First-principles data

arsenopyrite-type RuSbTe, (001)-oriented surface, slab thickness = 12.1 Å by LDA (remark: doubtful: it includes the strain energy of another functional's geometry) → surface energy γ 1.2 J/m²